Simulation summary

crystal & space group & system & theory & result \\
\hline
monoclinic caesium hydrogen sulphate & - & - & DFT (r2SCAN) & mean Bader basin volume (Cs) 36.1 Å³; mean Bader basin volume (H) 1.3 Å³; mean Bader basin volume (S) 3.8 Å³; mean Bader basin volume (O) 18.0 Å³ \\
monoclinic Zr$_2$CoSi$_2$ & C2/m, #12 & - & DFT (r2SCAN) & elastic constant (C44) 119 GPa; elastic constant (C55) 105 GPa; elastic constant (C66) 120 GPa; elastic constant (C15) -7.8 GPa; elastic constant (C25) 5.1 GPa; elastic constant (C35) 7.5 GPa \\
monoclinic La$_2$PdRhO$_6$ & C2/m, #12 & - & DFT (r2SCAN) & volume 13.4 Å³ per atom \\
trigonal Cs$_3$AgPb$_2$Br$_9$ & P$\bar{3}$m1, #164 & - & r2SCAN+rVV10 & plasma frequency 1.75 eV; rms Fermi velocity 3.47 ×10⁵ m/s; resistivity times mean free path 60.5 ×10⁻¹⁶ Ω m²; lowest plasma frequency 1.71 eV; highest plasma frequency 1.82 eV; resistivity times mean free path along best axis 58.8 ×10⁻¹⁶ Ω m² \\
orthorhombic ordered K$_{0.25}$Na$_{0.75}$Br & Cmmm, #65 & - & r2SCAN + SOC & valence spin splitting 0.00 meV; valence spin splitting coefficient α 0.00 eV Å; conduction spin splitting 0.00 meV; conduction spin splitting coefficient α 0.00 eV Å \\
cubic ScNi$_4$Cu & F$\bar{4}$3m, #216 & - & DFT (r2SCAN) & nearest neighbours (Ni–Ni) 2.34 Å; nearest neighbours (Ni–Cu) 2.76 Å; nearest neighbours (Sc–Ni) 2.76 Å \\
monoclinic K$_2$Dy$_4$Cu$_4$Se$_9$ & C2/m, #12 & - & DFT (r2SCAN) & field gradient Vzz (K) -0.84 ×10²¹ V/m²; field gradient's asymmetry (K) 0.00; quadrupole coupling size (K) 1.22 MHz; highest NQR line (K) 0.612 MHz \\
monoclinic barium carbonate & - & - & DFT (r2SCAN) & electron density of states mass 1.9 m_e; effective density of conduction states at 300 K 6.4e+19 per cm³; distance to the next conduction band 0.58 eV; hole mass 3.0 m_e; hole density of states mass 3.6 m_e; effective density of valence states at 300 K 1.7e+20 per cm³ \\
NaNi2H3S2O10 & C2/m & - & r2SCAN+U & mean spins with what they induce (Ni) 2 μB \\
Y4Rh2Ag & R-3m & - & DFT (r2SCAN) & permittivity at 633 nm (ε1) -5.1; permittivity at 633 nm (ε2) 12 \\
orthorhombic Ca$_3$GaN$_3$ & Cmcm, #63 & - & r2SCAN shifted to the HSE06 gap & refractive index at 589 nm (along a) 3.27; refractive index at 589 nm (along b) 2.77; refractive index at 589 nm (along c) 2.41 \\
monoclinic Sc$_2$Pt$_2$In$_3$Ga & Cm, #8 & - & DFT (r2SCAN) & colour CIELAB (L*) 77; colour CIELAB (a*) 2; colour CIELAB (b*) 1; colour CIELAB (C*) 2 \\
Sr2AgIn4Ga3 & P-4m2 & - & DFT (r2SCAN) & nearest neighbours (In–Ga) 2.66 Å; nearest neighbours (Ag–In) 2.77 Å; nearest neighbours (Sr–Ga) 3.52 Å \\
tetragonal YPd$_9$Au$_2$ & P4/mmm, #123 & - & DFT (r2SCAN) & states at the Fermi level per eV per atom of its element (Y 4d) 0.22; states at the Fermi level per eV per atom of its element (Pd 4d) 1.05; states at the Fermi level per eV per atom of its element (Au 5d) 0.16 \\
orthorhombic CeS$_3$ & Cmcm, #63 & - & r2SCAN+rVV10 & electrons per atom (filled shells, Ce 5d) 2.2; electrons per atom (filled shells, Ce 4f) 1.0; band centre from the valence band top (filled shells, Ce 4f) -1.19 eV; electrons per atom (filled shells, S 3p) 4.3; band centre from the valence band top (filled shells, S 3p) -2.63 eV \\
orthorhombic Sc$_3$Pt & Cmcm, #63 & - & DFT (r2SCAN) & states at Fermi level with spin-orbit coupling 0.91 per eV per atom; cohesive energy with spin-orbit coupling 5.03 eV/atom \\
cubic MgCu$_2$Al & Fm$\bar{3}$m, #225 & - & DFT (r2SCAN) & reflectance (450 nm) 78 %; reflectance (550 nm) 66 %; reflectance (633 nm) 59 %; reflectance (650 nm) 56 % \\
hexagonal Ba$_5$In$_5$Si & P$\bar{6}$m2, #187 & - & DFT (r2SCAN) & bulk modulus 30 GPa \\
tetragonal KTl$_2$InF$_6$ & I4/m, #87 & - & DFT (r2SCAN) & electrons per atom (filled shells, In 5s) 0.4; band centre from the valence band top (filled shells, In 5s) -4.60 eV; electrons per atom (filled shells, In 5p) 0.6; band centre from the valence band top (filled shells, In 5p) -3.23 eV; electrons per atom (filled shells, F 2p) 5.7; band centre from the valence band top (filled shells, F 2p) -2.08 eV \\
CaV4O9 & P4/n & - & hybrid DFT (HSE06) & computed least direct gap 3.98 eV \\
monoclinic C$_8$H$_6$N$_2$O$_3$ & P2$_1$/c, #14 & - & r2SCAN+rVV10 & mean Bader basin volume (C) 8.7 Å³; mean Bader basin volume (H) 4.2 Å³; mean Bader basin volume (O) 16.4 Å³; mean Bader basin volume (N) 13.6 Å³ \\
triclinic C$_8$H$_7$Br$_3$N$_2$O$_3$ & P$\bar{1}$, #2 & - & r2SCAN+rVV10 & electron density of states mass 5.8 m_e; effective density of conduction states at 300 K 3.5e+20 per cm³; distance to the next conduction band 0.00 eV; hole mass 5.7 m_e; hole density of states mass 4.5 m_e; effective density of valence states at 300 K 2.4e+20 per cm³ \\
tetragonal ordered ScSe$_{0.8}$S$_{0.2}$ & I4/m, #87 & - & DFT (r2SCAN) & mean Bader charge (Sc) 1.58 e; mean Bader charge (Se) -1.51 e; mean Bader charge (S) -1.87 e \\
rhombohedral BaHfBi$_2$ & R$\bar{3}$m, #166 & - & r2SCAN+rVV10 & band centre from the Fermi level (filled shells, Bi 6p) -2.29 eV \\
monoclinic NaAgRe$_2$O$_8$ & C2/m, #12 & - & hybrid DFT (HSE06) & computed band gap 3.99 eV \\
Ti2GaC & R-3m & - & DFT (r2SCAN) & unscreened plasma energy of free electrons 4.02 eV; least unscreened plasma energy over polarisations 2.51 eV; lowest plasmon 16.75 eV; sunlight absorbed by an opaque piece 47 %; daylight through a 10 nm film 22 %; width of hyperbolic range 0.00 eV \\
monoclinic Zn$_3$InGaO$_6$ & Cm, #8 & - & DFT (r2SCAN) & gap slope with pressure 16.7 meV/GPa; computed gap slope with log volume -2.72 eV; computed least direct gap slope with log volume -2.92 eV; hydrostatic bulk modulus 162 GPa \\
tetragonal PmNpO$_4$ & P4/mbm, #127 & - & DFT (r2SCAN) & hole mass (in the ab plane) 5.2 m_e; hole mass (along c) 2.7 m_e \\
monoclinic K$_2$MnF$_5$·H$_2$O & P2$_1$/m, #11 & - & r2SCAN+U & net magnetic moment 0.00 μB per atom \\
monoclinic NaTl$_2$NpCl$_6$ & C2/m, #12 & 237Np Mössbauer parameters & DFT (r2SCAN) & isomer shift against NpAl2 (Np) 29 mm/s \\
hexagonal K$_6$InO$_4$ & P6$_3$mc, #186 & - & DFT (r2SCAN) & volume 21.3 Å³ per atom \\
NaBiCu2F8 & I422 & - & DFT (r2SCAN) & sizes of spin moments (with spin-orbit coupling, Cu) 0.76 μB \\